Within HSE, a Ni substitutional on Si (Ni_Si) in zinc-blende SiGe [#216] (an ordered alloy, charge -2, spin 1, about C3v symmetry, nucleus: Ge with 4 Si at 2.40 to 2.41 Å, 6.05 Å from the atom with the most spin, mean of 6 alike) (remark: the isotropic part lacks core polarization) is found to have a ⁷³Ge A-tensor principal component with the smallest absolute value of -4.14 MHz, an intermediate-magnitude principal value of the ⁷³Ge hyperfine tensor of -4.23 MHz and a principal ⁷³Ge HFCC of greatest magnitude of -5.59 MHz.